[r2SCAN] orthorhombic TaV2P in Cmcm: states at Fermi level with spin-orbit coupling = 0.49 per eV per atom, cohesive energy with spin-orbit coupling = 5.81 eV/atom
[r2SCAN] AgPtAuO4 in Imma: states at Fermi level with spin-orbit coupling = 0.25 per eV per atom
[r2SCAN] Ti8PtSn2 in C2/m: states at Fermi level with spin-orbit coupling = 0.85 per eV per atom
[r2SCAN] Cu4TeS3 in Pmn21: states at Fermi level with spin-orbit coupling = 0.68 per eV per atom
[r2SCAN] tetragonal BaCu4SbP2 in P4/mmm: states at Fermi level with spin-orbit coupling = 0.36 per eV per atom
[r2SCAN] Bi3Cu2Sb3O14 in R-3m: states at Fermi level with spin-orbit coupling = 0.10 per eV per atom
[r2SCAN] Hf2Ir3In2 in R-3m: states at Fermi level with spin-orbit coupling = 0.26 per eV per atom
[r2SCAN] tetragonal Hf4GaSi in P4/mcc: states at Fermi level with spin-orbit coupling = 0.59 per eV per atom